DFT results

When Sr2NbO4 (#139) (-1% [110] uniaxial strain) is calculated with PBEsol, the softest optical mode frequency at q = 0 (negative if unstable) is 83.46 cm-1.
When HfW (#227) is calculated with PBEsol, the softest optical mode frequency at q = 0 (negative if unstable) is 111.5 cm-1.
When B1 indium nitride (under +6.75% shear between [110] and [001]) is calculated with vdW-DF3-opt2, the softest optical mode frequency at q = 0 (negative if unstable) is 259.4 cm-1.
When Be2Zn2STe3 (Pm) is calculated with PET-OMat-S (machine-learned potential), the softest optical mode frequency at q = 0 (negative if unstable) is 50.67 cm-1.
We ran HSE06 on MnBeZn2O4 (#121) (in the MgBeZn2O4 lattice) and found that its softest optical mode frequency at q = 0 (negative if unstable) is 146.7 cm-1.
We ran r2SCAN+D3(BJ) on TiP2O6F2 (#164) (+1.5% (0001) biaxial strain) and found that its softest optical mode frequency at q = 0 (negative if unstable) is 31.75 cm-1.
When ordered Sr0.25Ba0.75S (#166) (in the SrPb3S4 lattice) is calculated with PBEsol, the softest optical mode frequency at q = 0 (negative if unstable) is 74.34 cm-1, the mean clamped-ion dielectric constant is 5.598, the directionally averaged long-wavelength refractive index is 2.366 and the birefringence Δn (n_e − n_o) is 0.007.
When r-BN (R3m) is calculated with rev-vdW-DF2, the softest optical mode frequency at q = 0 (negative if unstable) is 740.0 cm-1, the average lattice thermal conductivity at 300 K is 242.0 W/m-K, the κ_L (⊥ c, 300 K) is 359.3 W/m-K and the average κ_L at 300 K (isotopically pure) is 291.1 W/m-K. Experiment gives BN (cubic, F-43m) a thermal conductivity of 740 W/(m K) (296 K). Experiment gives BN (hexagonal, P63/mmc) a thermal conductivity of 400 W/(m K) (in the basal plane, 298 K, bulk, approximate).